Simulation summary

We ran r2SCAN on orthorhombic WIr₃ (Pmmn) and found that its formation energy is -0.34 eV atom⁻¹.
We ran r2SCAN+SOC on rhombohedral BaZn₂Al (R-3m) (remark: doubtful: it includes the strain energy of another functional's geometry) and found that its formation energy is -0.23 eV atom⁻¹.
When majindeite (Mg₂Mo₃O₈) is calculated with HSE06 (remark: doubtful: it includes the strain energy of another functional's geometry), the formation energy is -2.20 eV atom⁻¹.
When Sc3Se2S (Immm) is calculated with r2SCAN+SOC, the formation energy is -1.93 eV atom⁻¹.
We ran WC on orthorhombic ScHfPt₄Si₂ (Amm2) (remark: doubtful: it includes the strain energy of another functional's geometry) and found that its formation energy is -1.15 eV atom⁻¹.
We ran r2SCAN+SOC on TaRu3 (P63/mmc) (remark: doubtful: it includes the strain energy of another functional's geometry) and found that its formation energy is -0.20 eV atom⁻¹.
When orthorhombic Mn₂ReCdGe₂ (Cccm) is calculated with HSE06, the formation energy is 0.16 eV atom⁻¹.
We ran LDA on monoclinic Ba₂SnPbOs₂O₁₂ (C2) (remark: doubtful: it includes the strain energy of another functional's geometry) and found that its formation energy is -1.92 eV atom⁻¹.
We ran PET-OMat-S (machine-learned potential) on monoclinic Ag₄Al₃ (C2/m) and found that its formation energy is -0.06 eV atom⁻¹.
We ran r2SCAN+rVV10 on tetragonal RhPt₂Cu₅ (I4/mmm) and found that its formation energy is -0.07 eV atom⁻¹.
We ran GAM on rhombohedral Mg₃ZnGe₂O₈ (R-3m) (remark: doubtful: it includes the strain energy of another functional's geometry) and found that its formation energy is -1.86 eV atom⁻¹.
We ran PBEsol on trigonal Sr₃Al₂SnO₉ (P-3m1) and found that its formation energy is -2.59 eV atom⁻¹.
We ran r2SCAN on trigonal V₂CoNi₂Si₄ (P3m1) and found that its formation energy is -0.20 eV atom⁻¹.
When Sc3P2 (Pnma) is calculated with PBEsol, the formation energy is -1.36 eV atom⁻¹.
We ran r2SCAN+rVV10 on NiFe2Se4 (C2/m) (remark: doubtful: it includes the strain energy of another functional's geometry) and found that its formation energy is -0.31 eV atom⁻¹.
We ran r2SCAN on cubic ScRuNiZn (F-43m) and found that its formation energy is -0.33 eV atom⁻¹.
When Ti3Ru2Au (P4/mmm) is calculated with PET-OMat-S (machine-learned potential), the formation energy is -0.59 eV atom⁻¹.
When Co4PdNi3 (C2/m) is calculated with PET-OMat-S (machine-learned potential), the formation energy is 0.03 eV atom⁻¹.
We ran rVV10 on In3GaSe3S (Pm) and found that its formation energy is -0.52 eV atom⁻¹.
When orthorhombic Mo₂Rh₄CoNi (Ima2) is calculated with HSE06 (remark: doubtful: it includes the strain energy of another functional's geometry), the formation energy is -0.20 eV atom⁻¹.
When tetragonal ZrNiCuSi₂ (I-4m2) is calculated with LDA (remark: doubtful: it includes the strain energy of another functional's geometry), the formation energy is -0.75 eV atom⁻¹.
We ran PBEsol on monoclinic Hf₂Ta₂C₃ (C2/m) and found that its formation energy is -0.85 eV atom⁻¹.
When hexagonal zirconium digermanide (P6₂22) is calculated with MS-B86bl (remark: doubtful: it includes the strain energy of another functional's geometry), the formation energy is -0.61 eV atom⁻¹.
When tetragonal MgRh₂Al (P4/mmm) is calculated with r2SCAN, the formation energy is -0.89 eV atom⁻¹.